According to GGA-PBEsol, InAl7As5Bi3 (R3m) has a volume of 27 Å³ per atom.
At the PBEsol+D3(BJ) level, AgPO3 (C2/m) (in the AgAsO3 lattice) shows a calculated smallest direct gap of 0.590 eV.